First-principles data

| Crystal | Symmetry | System | Functional | Remark | Result |
|---|---|---|---|---|---|
| orthorhombic NiGe | Pnma | (010) surface, 3.4 Å film | WC | doubtful: it includes the strain energy of another functional's geometry | surface energy 1.60 J/m² |
| rhombohedral SrSbSe₃ | R3̄, no. 148 | - | PBE+D3(BJ) | - | calculated smallest direct gap 1.558 eV |